r2SCAN+rVV10 with HSE06 band edges predicts that a Si-for-Sb substitution in ordered Ga0.5Al0.5Sb [P-4m2] (ordered alloy, elemental reference states for all atomic chemical potentials) (remark: not checked against measurements) has a formation energy for EF in the middle of the band gap of 0.80 eV and a most stable charge state with the Fermi level at midgap of -1 e.

r2SCAN+rVV10 with HSE06 band edges gives interstitial Pt in 2H-MoSe2 [P63/mmc] (with the pure elements as reservoirs) (remark: a lower state may be missing; not checked against measurements) a formation energy for EF in the middle of the band gap of 1.96 eV and a most stable charge state with the Fermi level at midgap of 0.00 e.